Computed values

## trigonal Mn2RuC6N6 (P-31m)
DFT (r2SCAN) results
shear modulus G: 29 GPa
Young's modulus of elasticity: 77 GPa

## HgZn3Se4 (P-43m)
r2SCAN+rVV10 results
formation energy: -0.66 eV/atom